SrPtSi3 [I4mm], at 5 GPa
functional: BEEF-vdW
density of states within about 0.2 eV of the Fermi level: 0.295 states/eV per atom